Computed values

compound	symmetry	case	method	remark	result
Mg<sub>4</sub>SnSb	P4/mmm	-	r2SCAN+rVV10	doubtful	DOS near E<sub>F</sub> (about ±0.4 eV) 0.371 states/eV per atom
Sr<sub>2</sub>SnPbH<sub>12</sub>	R-3	-	r2SCAN-L	-	median energy of optical transitions 5.317 eV; mixing enthalpy with respect to R-3 SrPbH<sub>6</sub> and R-3 SrSnH<sub>6</sub> 1.225 meV atom⁻¹
WCoPt	Imm2	neutral W antisite on the Co site (W<sub>Co</sub>), 27-atom cell	PBEsol	-	DOS near E<sub>F</sub> (about ±0.4 eV) 0.860 states/eV per atom
ZrSb	Cmcm	neutral Zr vacancy (10-fold site), 36-atom cell	r²SCAN	-	DOS near E<sub>F</sub> (about ±0.4 eV) 0.594 states/eV per atom